Simulation summary

Calculations on monoclinic GeO6Si2 [C2] (+0.8% biaxial strain in the (010) plane) with PBE yield an energy difference ΔE with respect to the unstrained lattice of 0.569 meV per atom and a mean in-plane stress σ∥ (positive = tensile) of 0.823 GPa.
With MACE-MPA-0 (machine-learned potential), we obtain for rock-salt ClK [Fm-3m] (-3.6% biaxial strain in the (001) plane, other dimensions held) an energy difference ΔE with respect to the unstrained lattice of 12.38 meV per atom and a mean in-plane stress σ∥ (positive = tensile) of -1.877 GPa.
With vdW-DF-cx, we obtain for monoclinic ordered Hf0.5Zr0.5Se2 [C2/m] (+6.75% shear strain between [010] and [001]) an energy difference ΔE with respect to the unstrained lattice of 17.10 meV per atom and a σ_shear of 3.267 GPa.
Calculations on orthorhombic tantalum niobium oxide (TaNbO5) [Pmn2_1] (+1% uniaxial strain along [010], other dimensions held) with MACE-MPA-0 (machine-learned potential) yield an energy difference ΔE with respect to the unstrained lattice of 0.999 meV per atom and a σ (uniaxial, tension positive) of 2.124 GPa.
Calculations on anatase-type SnO2 [I41/amd] (+1% uniaxial strain along [001]) with PET-OMat-S (machine-learned potential) yield an energy difference ΔE with respect to the unstrained lattice of 0.507 meV per atom and a σ (uniaxial, tension positive) of 1.150 GPa.
With PBE, we obtain for fluorite CaF2 (+1.5% uniaxial strain along [110], other dimensions held) an energy difference ΔE with respect to the unstrained lattice of 1.252 meV per atom and a σ (uniaxial, tension positive) of 1.870 GPa.
Calculations on monoclinic BiInSb2Te6 [Cm] (+2% uniaxial strain along [010], other dimensions held) with PBE+D3(BJ) yield an energy difference ΔE with respect to the unstrained lattice of 2.732 meV per atom and a σ (uniaxial, tension positive) of 1.372 GPa.
With PBE, we obtain for trigonal ordered ZnS0.5Se0.5 [P3m1] (+2% biaxial strain in the (0001) plane, other dimensions held) an energy difference ΔE with respect to the unstrained lattice of 6.940 meV per atom and a mean in-plane stress σ∥ (positive = tensile) of 2.786 GPa.